Co₄LaGe₄ (space group I4/m, #87) | r2SCAN | nearest neighbours (Co–Ge) 2.33 Å | nearest neighbours (La–Co) 3.17 Å
Y2Mg3Pt4 (space group P21/c) | r2SCAN | nearest neighbours (Mg–Pt) 2.66 Å | nearest neighbours (Y–Pt) 2.84 Å
OsKSbO₆ (space group Imma, #74) | r2SCAN | nearest neighbours (Os–O) 1.90 Å | nearest neighbours (Sb–O) 1.96 Å | nearest neighbours (K–O) 2.95 Å
Ga₃Pd₂Ba (space group Cmcm, #63) | r2SCAN | nearest neighbours (Pd–Ga) 2.54 Å | nearest neighbours (Ga–Ga) 2.62 Å | nearest neighbours (Ba–Ga) 3.40 Å
Ga₄Ni₆Ca (space group P6̄m2, #187) | r2SCAN | nearest neighbours (Ni–Ga) 2.36 Å | nearest neighbours (Ca–Ga) 3.00 Å
C₁₆H₂₂O₁₄P₄Pr₂ (space group P1̄, #2) | r2SCAN+rVV10 | nearest neighbours (H–O) 0.98 Å | nearest neighbours (H–C) 1.08 Å | nearest neighbours (C–C) 1.39 Å | nearest neighbours (P–O) 1.50 Å | nearest neighbours (Pr–O) 2.33 Å
Mg₉YCa₂ (space group R3̄m, #166) | r2SCAN | nearest neighbours (Mg–Mg) 3.00 Å | nearest neighbours (Ca–Mg) 3.52 Å | nearest neighbours (Y–Mg) 3.53 Å
C₁₇H₁₉NO₂ (space group P1̄, #2) | r2SCAN+rVV10 | nearest neighbours (C–H) 1.08 Å | nearest neighbours (C–N) 1.28 Å | nearest neighbours (C–O) 1.35 Å | nearest neighbours (C–C) 1.38 Å
Pt₂NaSe₃ (space group P3̄m1, #164) | r2SCAN | nearest neighbours (Pt–Se) 2.46 Å | nearest neighbours (Na–Pt) 3.03 Å
K3Na3PbCl8 (space group R-3m) | r2SCAN+rVV10 | nearest neighbours (Na–Cl) 2.84 Å | nearest neighbours (Pb–Cl) 2.88 Å | nearest neighbours (K–Cl) 3.09 Å
ScRhAs (space group P-62m) | r2SCAN | nearest neighbours (Rh–As) 2.53 Å | nearest neighbours (Sc–As) 2.77 Å
Al₈Sc₃La (space group P3m1, #156) | r2SCAN | nearest neighbours (Al–Al) 2.65 Å | nearest neighbours (Sc–Al) 3.13 Å | nearest neighbours (La–Al) 3.20 Å
C₁₆H₁₀N₄ (space group P1̄, #2) | r2SCAN+rVV10 | nearest neighbours (H–N) 1.04 Å | nearest neighbours (C–H) 1.08 Å | nearest neighbours (C–N) 1.33 Å | nearest neighbours (C–C) 1.39 Å
tricalcium borate (space group P1̄, #2) | r2SCAN | nearest neighbours (B–O) 1.36 Å | nearest neighbours (Ca–O) 2.27 Å
UYAsO (space group P4/nmm, #129) | r2SCAN | nearest neighbours (U–O) 2.40 Å | nearest neighbours (Y–As) 2.89 Å
PtMo₂ (space group I4₁/amd, #141) | r2SCAN | nearest neighbours (Mo–Mo) 2.75 Å | nearest neighbours (Pt–Pt) 2.75 Å